Computed values

According to rev-vdW-DF2, CH₃C(C)C(C)CH₃_ads on ruthenium (101̄1) (remark: this method missed its lab check) has a formation energy (against CH4(g) and H2(g)) of 3.57 eV.